With HSE06+BSE, we obtain for KSc2F7 (Cmmm) a binding energy of the lowest direct exciton of 2.240 eV, an energy of the lowest bright exciton of 6.736 eV and a refractive index at 589 nm with excitons of 1.580. With HSE06+BSE, we obtain for Rb$_2$CaMgF$_6$ (Fm-3m, cubic) a binding energy of the lowest direct exciton of 1.414 eV and a refractive index at 589 nm with excitons of 1.519. Calculations on BiAlF$_6$ (R-3, rhombohedral) (on the lattice of BiGaF6) with HSE06+BSE yield a binding energy of the lowest direct exciton of 1.747 eV, an energy of the lowest bright exciton of 5.495 eV and a refractive index at 589 nm with excitons of 1.669. Calculations on SrGeSO$_6$ (P312, trigonal) with G0W0+BSE yield a binding energy of the lowest direct exciton of 1.301 eV and a refractive index at 589 nm with excitons of 1.793.